Simulation summary

We ran DFT (r2SCAN) on an O atom (bonded to 4 In; 3.94 Å from the defect) at interstitial H (charge +1; as a hydroxyl; nearest metals In at 2.5 Å, In at 2.6 Å, In at 2.7 Å, In at 2.8 Å and Zn at 2.9 Å) in indium zinc oxide (amorphous, 5 In per 1 Zn) (remark: not checked against measurements; a learned potential made the glass; without the cell's charged background, about 0.2 eV higher per unit of positive charge; with the core hole its sign may differ) and found that its initial-state ΔBE(O 1s) vs. the O mean in the defect-free film is 0.35 eV and its change in the atom's initial-state O 1s binding energy on introducing the defect is 0.14 eV.
When a shorted capacitor of wurtzite Al0.67Sc0.33N (0001) between Mo(110) electrodes (8 cation planes thick, ordered alloy with zigzag chains of the rarer cation, bcc Mo strained to fit the film, abrupt single-domain model, with Sc in place of all the outermost cations at its top interface, polarized away from the top interface, at the interface that the polarization points away from) is calculated with r2SCAN+rVV10 (remark: not checked against measurements; the film reconstructed here), the vertical distance between the outermost film cations and the electrode's surface plane is 2.63 Å, the buckling Δz of the first electrode plane is 0.33 Å, the areal Bader charge density of the nearer half of the electrode is 4.77 e/nm², the average atoms-in-molecules (AIM) charge q(N) of the film's outermost nitrogen is -1.64 e and the furthest extent of the film's nitrogen beyond its last cation layer towards the electrode is 1.16 Å.
When the etch reaction LaCl3(s) + 3 H2O(g) → La(OH)3(g) + 3 HCl(g) of LaCl3 bulk phase (P63/m) is calculated with ωB97M-V//r2SCAN+rVV10 (remark: only r2SCAN+rVV10 has a lab check's verdict), the overall reaction energy, normalised to the number of atoms removed is 5.73 eV.
When an O atom (neighbours Ga at 1.86 Å (which has 4 O), In at 2.13 Å (5 O), In at 2.14 Å (6 O); 3.25 Å from the defect) at an O vacancy (charge +2; the missing O was bonded to 2 In and 1 Ga; nearest metals In at 2.1 Å, In at 2.4 Å, Ga at 2.8 Å, Ga at 3.1 Å and Zn at 3.3 Å) in amorphous 2:3:1 indium-gallium-zinc oxide is calculated with r2SCAN ΔSCF (remark: not checked against measurements; a learned potential made the glass; includes a lasting rearrangement of the glass; without the cell's charged background, about 0.2 eV higher per unit of positive charge), the O 1s XPS binding energy shift vs. the mean over O atoms in the defect-free film is -0.45 eV.
When the band of the bend of OH bonded to Si (mixed with the Si-O stretch of OH bonded to Si; motion of the slab's own bonds; the 3rd highest in wavenumber of 3 such; 2 modes per cell) at the reacting site before the step O-H* + SiMe3(NC4H8) → O-SiMe2(NC4H8)* + CH4 on amorphous SiO2 surface model (OH coverage = 4.1 nm⁻²) (1.5 nm² cell) is calculated with r2SCAN+rVV10 (remark: such values missed their lab check in r2SCAN+rVV10; one small patch, and a learned potential made the glass), the intensity-weighted harmonic frequency ΣI_iω_i/ΣI_i is 862 1/cm.
We ran binary-encounter-Bethe (BEB) theory on G0W0 levels//ωB97X-D3(BJ) on gaseous GaH(OtBu) (name: (tert-butoxo)hydridogallium) (remark: not checked against measurements) and found that its electron-impact ionisation rate coefficient for Maxwellian electrons at kT = 2 eV is 5e-16 m³/s, its electron-impact ionisation rate coefficient for Maxwellian electrons at kT = 3 eV is 3.6e-15 m³/s, its electron-impact ionisation rate coefficient for Maxwellian electrons at kT = 5 eV is 2.3e-14 m³/s and its electron-impact ionisation rate coefficient for Maxwellian electrons at kT = 10 eV is 1.2e-13 m³/s.
We ran r2SCAN+rVV10//rev-vdW-DF2 on the reaction SiCl3OH* → SiCl3* + OH* on Si-terminated tetragonal WSi2(112) precovered with 12.9 O per nm² (1.24 nm² cell) (remark: the same calculation in rev-vdW-DF2 missed its lab check on clean surfaces' barriers; the surface itself rearranges; it may split as it lands; may include a further rebuilding of the surface; only an estimate, as no saddle converged) and found that its activation barrier relative to the adsorbed reactant is 1.90 eV.
We ran LAK on r2SCAN geometries on an O atom (bonded to 2 In and 1 Ga; 3.79 Å from the defect) at an O vacancy (charge +2; the missing O was bonded to 3 In and 1 Ga; nearest metals Ga at 2.3 Å, In at 2.3 Å, In at 2.4 Å, In at 2.7 Å and Ga at 2.9 Å) in amorphous In-Ga oxide (In:Ga = 1:2) (remark: such values missed their lab check; a learned potential made the glass) and found that its oxygen-17 quadrupolar coupling C_Q is 4.57 MHz.
When an F atom (bonded to Si; F-Si 1.58 Å) of intact adsorbed SiF4 on bare monoclinic ZrO2(-111) (coverage 0.75 per nm²) is calculated with HSE06 ΔSCF on r2SCAN+rVV10 geometries (remark: not checked against measurements; at best metastable, as a reacted form is lower), the F 1s XPS chemical shift referenced to the F atom bonded to Si in the free SiF4 molecule is -3.18 eV.
We ran DFT (r2SCAN) on the (110) surface of SrO (Fm-3m) (16.4 Å slab, relaxed in the 1×1 cell, cut between atomic planes 1.82 Å apart, with Sr and O outermost on both sides) (remark: on a k-mesh that may miss the band edges) and found that its calculated band gap Eg of the slab (surface states included) is 2.26 eV.
We ran binary-encounter-Bethe (BEB) theory on G0W0 levels//ωB97X-D3(BJ) on gaseous Co(allyl) (name: (allyl)cobalt) (remark: not checked against measurements) and found that its σ_ion (total, electron impact, 50 eV) is 12.9 Å², its σ_ion (total, electron impact, 70 eV) is 13.6 Å², its σ_ion (total, electron impact, 100 eV) is 13.5 Å², its σ_ion (total, electron impact, 200 eV) is 11.2 Å², its σ_ion (total, electron impact, 500 eV) is 7.04 Å² and its σ_ion (total, electron impact, 1000 eV) is 4.41 Å².
We ran hybrid DFT (HSE06) on Sn on Ga's site next to interstitial F in wurtzite GaN (P63mc) (in its lowest form at each charge) (remark: not checked against measurements) and found that its lowest principal value of the force dipole tensor at defect charge q = +1, Fermi level at the top of the valence band (positive when it dilates the crystal) is 17.9 eV, its elastic dipole tensor, middle principal component, q = +1, EF at VBM, positive if the defect expands the lattice is 20.2 eV and its largest principal value of the elastic dipole tensor in charge state +1 with the Fermi level at the VBM (positive for lattice expansion) is 25.9 eV.
We ran r2SCAN + T-matrix on interstitial C in BN (F-43m) (charge -1, 1 unpaired electron) (remark: not checked against measurements; the defect's scattering is probably a little low; a charged defect's resonance can depend on the cell's size; leaves out scattering by the defect's spin or reorientation) and found that its frequency of the lowest phonon-scattering resonance, sharp or broad, determined from scattering phase shifts is 8.2 THz.
When the etch step *GeF + *O + HF(g) + HF(g) → *GeF-F + *O-H + HF(g) (HF splitting its H-F bond over GeF and O, with a second HF as the proton's relay) on fluorinated rutile GeO2(110), with 5.6 terminal F and 5.6 bridging F per nm² (1.07 nm² cell) is calculated with r2SCAN+rVV10 (remark: not checked against measurements; sensitive to the slab's thickness), the ΔE_ads of the co-adsorbed reactant pair (negative if favorable) is -0.81 eV.
When (La, W)-codoped t-Hf0.5Zr0.5O2 (P42/nmc) with dopants on 6.25% and 3.12% of cation sites, respectively (stress-free, one quasi-random Zr15Hf14La2WO64 cell) is calculated with DFT (r2SCAN) (remark: not checked against measurements), the one third of the trace of the optical dielectric tensor is 4.91.
We ran hybrid DFT (HSE06) on a complex of a zirconium substitutional on hafnium and a scandium substitutional on hafnium in monoclinic HfO2 (P21/c, monoclinic) (charge +1, spin 1, about C1 symmetry, nucleus: O with 1 Zr at 2.04 Å, 1 Hf at 2.07 Å and 1 Sc at 2.16 Å, 2.56 Å from the atom with the most spin) and found that its a_iso(¹⁷O) is -6.64 MHz, its ¹⁷O anisotropic hfi parameter (A∥ − a)/2 is -6.89 MHz, its CQ(¹⁷O) is -1.47 MHz, its EFG asymmetry (Vxx − Vyy)/Vzz is 0.68, its N↑ − N↓ in the atom's Voronoi cell is 0.081 electrons and its s-orbital spin population in the atom's PAW sphere is 0.002 electrons.
When a niobium substitutional on titanium in Al3Ti (I4/mmm, tetragonal) (rich limits set by the pure elements or spontaneous vacancies, ignoring other compounds) is calculated with DFT (r2SCAN) (remark: not checked against measurements), the defect formation energy of dissolved Nb, Ti-rich chemical potentials, bulk Nb reference is -0.18 eV and the defect formation energy of dissolved Nb, Al-rich chemical potentials, bulk Nb reference is -1.92 eV.
When a complex of a silicon substitutional on arsenic and a selenium substitutional on arsenic in GaAs (charge 0, Cs symmetry, local vibrational mode: the highest of 3) is calculated with DFT (r2SCAN), the kinetic energy distribution (KED) fraction for the Si atom in the defect is 0.79, the kinetic energy fraction of the mode localized on a Ga neighbor at 2.36 Å from the defect Si is 0.11, the greater of the fractional contributions to the mode kinetic energy from the 2 Ga neighbours 2.37 Å away from the Si of the defect is 0.04, the squared amplitude of the normalised mass-weighted eigenvector on a Ga atom 2.37 Å from the defect Si, smaller of 2 such values is 0.04 and the angle of the mode eigenvector to a ⟨100⟩ axis at the defect's silicon atom is 18 degrees.
When the protonolysis reaction WClF5(g) + HCl(g) → WCl2F4(g) + HF(g) is calculated with transition-state theory with Eckart tunneling on ωB97M-V//ωB97X-D3(BJ) (remark: this method missed its lab check on rates), the log10(k∞/cm³ molecule⁻¹ s⁻¹) at 100 °C is -28.1, the log10(k∞/cm³ molecule⁻¹ s⁻¹) at 200 °C is -25.0, the log10(k∞/cm³ molecule⁻¹ s⁻¹) at 300 °C is -22.9 and the log10(k∞/cm³ molecule⁻¹ s⁻¹) at 400 °C is -21.4.
We ran transition-state theory on r2SCAN+rVV10 with PBEsol's prefactor on a single Cu adatom on Ta(110) with Mn in a quarter of its top layer (remark: not checked against measurements; the clean slab's structure differs between functionals; the added element's arrangement is assumed; the prefactor is assumed, and may be tenfold off) and found that its exchange rate per path with a surface atom at 25 °C is 5.4e-11 s⁻¹, its exchange rate per path with a surface atom at 100 °C is 1.9e-06 s⁻¹, its exchange rate per path with a surface atom at 250 °C is 0.29 s⁻¹ and its exchange rate per path with a surface atom at 400 °C is 220 s⁻¹.
When substitutional Al on the Ru site of the Σ9(221)[1-10] symmetric tilt grain boundary in CsCl-type RuAl (1.25 solute atoms per nm²) is calculated with RPBE (remark: not checked against measurements), the segregation energy from the same sort of site in bulk RuAl (negative if bound) at the most stable site is -0.72 eV.
We ran r2SCAN on r2SCAN+rVV10 geometries on intact adsorbed ZrCp(NMe2)3 on bare β-Si3N4(0001) (coverage 0.67 per nm²) (remark: the surface is metastable, as it has a lower form; partly dissociated, with a bond stretched by over 18%) and found that its vacuum-level shift upon adsorption (vs. the adsorbate-free surface) is -0.62 eV.
We ran harmonic transition-state theory on RPBE//rev-vdW-DF2 on cyclo[C(CH2)CCHCHCH]* → cyclo[C(CH)CCHCHCH]* + H* on the Si-terminated ZrSi2(021) surface (axes c < a < b) (remark: the barrier may be far too high, as the path may not begin at the reactant's lowest pose) and found that its 200 °C forward rate constant, log10(k/s⁻¹) is 5.0, its 300 °C forward rate constant, log10(k/s⁻¹) is 6.6, its 400 °C forward rate constant, log10(k/s⁻¹) is 7.7 and its log₁₀(k_−1/s⁻¹), reverse step, per site with θ = 1 for each reacting adsorbate, T = 300 °C is 2.3.
When an ordered monolayer of the phosphonic acid C12H27O3P (R-PO(OH)2 → RPO3H* + ½ H2, R = dodecyl) on bare Ti(0001) is calculated with rev-vdW-DF2 (remark: not checked against measurements; r2SCAN+rVV10's magnetism here may be an artefact; a small difference, which magnifies errors; at one density or more, a packing that reacted further is lower, so the layer may not last; at one density or more, without spin, though the layer may be magnetic), the reaction energy per additional molecule as coverage goes from 3.37 to 3.85 nm⁻² (negative if favourable) is -4.2 eV.
We ran DFT (r2SCAN) on Si migration by the vacancy mechanism in NbAl3 (I4/mmm) (on Al's site, paired with a vacancy of Al) (remark: this method missed its lab check) and found that its diffusion activation energy at constant vacancy concentration is 0.93 eV.
When the reaction Al(N(CH3)2)2F* → Al(N(CH3)2)F* + N(CH3)2* on Al-terminated Ni2Al3(10-11) is calculated with harmonic transition-state theory on rev-vdW-DF2 (remark: this method missed its lab check on barriers), the 200 °C forward rate constant, log10(k/s⁻¹) is 4.4, the 300 °C forward rate constant, log10(k/s⁻¹) is 6.0, the 400 °C forward rate constant, log10(k/s⁻¹) is 7.2, the log₁₀(k_−1/s⁻¹), reverse step, per site with θ = 1 for each reacting adsorbate, T = 300 °C is 7.4 and the log10 of the reactive uptake coefficient per gas-surface collision at T = 300 °C is 0.0.
We ran r2SCAN-D4//ωB97X-D3(BJ) on the oxidative addition reaction IrH(CO)3 + HI → IrH2I(CO)3 in the gas phase (remark: the same calculation in ωB97M-V missed its lab check on transition metals' reaction enthalpies; the path may end in a higher isomer of the product) and found that its ΔH_rxn at 298 K is -130.1 kJ mol⁻¹.
When Zn randomly substituted for Si in TiSi2 (Fddd, orthorhombic) (2.9 per 100 lattice sites, or 4% of the Si sites, atoms at rest, averaged over directions) is calculated with r2SCAN + Kubo-Greenwood on PBEsol geometries, the ρ_res is 19.9 μΩ-cm and the residual resistivity per unit defect concentration is 7.0 μΩ cm per % of sites.
When the aqueous cleavage of the Si-O bond of SiF-O at a corner of the cube Si8O12, whose other corners bear H (a cluster model of SiO2) by HF with H3O⁺ (3 further explicit waters, etchant at 1 mol/L, its parts already together, associative path) is calculated with ωB97M-V/SMD//B3LYP-D4 (remark: this method missed its lab check), the activation free energy at 25 °C (largest rise from the reactants or any earlier minimum) is 75.7 kJ mol⁻¹ and the log10 of the per-bond transition state theory rate in s⁻¹ at 25 °C with 1 M preformed etchant complex is -0.5.
When interstitial H near the interface of nitrided SiO2 on Si0.75Ge0.25(110) strained to Si (5.1 Å into the amorphous SiO2 from interface 2, bonded to 1 O at charge +1, bonded to 1 Si at charge -1) is calculated with hybrid DFT (HSE06) (remark: one site in one model; one charge is only metastable; its depth differs with its charge; this method missed its lab check; includes rebonding), the configuration coordinate displacement ΔQ for the +1/0 transition is 4.9 amu^½ Å.
We ran PBEsol on rescaled r2SCAN geometries on a freestanding 1.78 nm thick membrane with (110) surface orientation, made of ZrN (Fm-3m, cubic) (11 atomic layers) (remark: this method missed its lab check on elements' work functions) and found that its work function is 3.31 eV.
We ran DD-PBE0 on HSE06 geometries on a complex of an interstitial nitrogen atom and a titanium substitutional on silicon in 4H-SiC (P63mc, hexagonal) (4H polytype, charge +2, spin 1/2, on the quasi-cubic site of Si, about Cs symmetry, nucleus: Si with 1 N at 1.83 Å and 3 C at 1.83 to 1.88 Å, 1.83 Å from the atom with the most spin) (remark: the isotropic part lacks core polarization) and found that its ²⁹Si isotropic hyperfine coupling constant is 10.4 MHz and its ²⁹Si anisotropic hyperfine parameter b (with A∥ = a + 2b) is 0.25 MHz.